Calculations on an O atom (bonded to 2 In and 2 Zn; 2.69 Å from the defect) at an O vacancy holding one H (charge -1; as H on metal; the missing O was bonded to 3 In; nearest metals In at 1.6 Å, In at 1.9 Å, In at 2.1 Å, Zn at 3.0 Å and Zn at 3.3 Å) in low-density a-InGaZnO4 (ρ = 4.75 g/cm³) with HSE06 on r²SCAN geometries (remark: such values missed their lab check; a learned potential made the glass; it may ionize in a larger cell; metals trap two of the electrons, and in HSE06 such forms are almost never as stable as charge +1) yield a ¹⁷O QCC (C_Q) of -2.25 MHz. With PBEsol, we obtain for ZrNiH (space group Cmcm) (r2SCAN structure, axes a < c < b) a product of bulk resistivity and electron mean free path for current along a, with constant mean free path of 7.15 ×10⁻¹⁶ Ω m², a ρλ along the b axis at constant λ of 29.9 ×10⁻¹⁶ Ω m², a (ρ₀λ)_c, constant mean free path of 8.75 ×10⁻¹⁶ Ω m² and a resistivity times electron mean free path (same λ for all states, from the directional mean of the conductivity) of 10.4 ×10⁻¹⁶ Ω m². Calculations on the reaction Ti(N(CH3)2)4(g) + 2 SiH3CH3(g) → TiSi2(s) + 4 CH3NCH2(g) + 4 H2(g) + 2 CH4(g) with ωB97M-V with measured sublimation enthalpies and rev-vdW-DF2's formation energy of the solid (remark: this method missed its lab check) yield a reaction enthalpy at 298 K of 2.99 eV. Calculations on the Cu_i defect in copper dialuminide (CuAl2) (space group No. 140) with PBEsol + transition-state theory with r²SCAN vibrations (remark: the same calculation in r2SCAN missed its lab check on diffusion in compounds) yield a log10(D_defect,c / cm² s⁻¹) at 300 °C of -7.0.